Q: What does rev-vdW-DF2 give for Rh(PF<sub>3</sub>)<sub>2</sub> on Al/Rh-terminated RhAl(110)?
A: The minimum adsorbate–surface Rh–Al distance is 2.42 Å, the shortest bond from adsorbate Rh to surface Rh is 2.83 Å, the internal Rh-P bond length of the adsorbate is 2.20 Å and the longest intra-adsorbate F-P bond length is 1.59 Å.